SiOCH model surface of methylated a-SiO₂ (2.8 Si-CH₃/nm², 1.4 OH/nm²), bis(cyclopentadienyl)cobalt adsorbed, 1.45 nm² cell by transition-state theory on optB88-vdW//r2SCAN+rVV10 (remark: not checked against measurements; one patch of a glass that a learned potential made; the slab may have a lower form) => Arrhenius activation energy of molecular desorption (250 °C) 0.70 eV, log10 of the rate constant of molecular desorption in s⁻¹ (150 °C) 8.7, log10 of the rate constant of molecular desorption in s⁻¹ (250 °C) 10.3, log10 of the rate constant of molecular desorption in s⁻¹ (350 °C) 11.4, log10 of the rate constant of molecular desorption in s⁻¹ (450 °C) 12.1